Calculated properties

Compound  Symmetry  Case  Theory  Remark  Common logarithm of the equilibrium S-to-host atom ratio in solid solution at 100 °C  Common logarithm of the equilibrium S-to-host atom ratio in solid solution at 400 °C  Common logarithm of the equilibrium S-to-host atom ratio in solid solution at 800 °C
Ta  P4₂/mnm  one sulfur atom captured by a single vacancy, energetically preferred inequivalent Ta site, equilibrium vacancies, partial pressure of S₂ 1 bar, compound formation excluded  r2SCAN+rVV10 on rescaled r2SCAN geometries  not checked against measurements; beyond the dilute limit, so only a formal value  13.0  4.8  1.1